With RPBE ΔSCF on r2SCAN+rVV10 geometries, we obtain for a surface Rh atom (bonded to H and 9 Rh; level with the adsorbate-free surface's top heavy atom; one of 2 alike) beside the adsorbed product of the step Me* → CH2* + H* (earlier: Me is adsorbed alone) on bare Rh(111) slab (coverage = 1.01/nm2) (remark: the product may have lower forms) a Rh 3d5/2 core-level binding energy relative to EF (calibrated against one experimental peak) of 306.81 eV and a ΔEB(Rh 3d5/2) relative to the substrate line of -0.41 eV.